Crystal & Space group & System & Functional & E$_{vac}$ − E$_{F}$ [eV] \\
\hline
AuCu3-type UIn$_{3}$ & - & (111) surface, terminated by UIn$_{3}$ over UIn$_{3}$ & DFT-r2SCAN & 4.0 \\
CaY$_{5}$Se$_{6}$ & C2/m & (001) surface, terminated by half a layer of CaY$_{2}$ over 3 Se & DFT-r2SCAN & 3.1 \\